surface reaction CF3C(O)CCOH_ads → CF3C(O)CCO_ads + H_ads on single-crystal Rh(100); RPBE//rev-vdW-DF2 (remark: not checked against measurements); reaction energy at infinite separation of the adsorbed species: 0.08 eV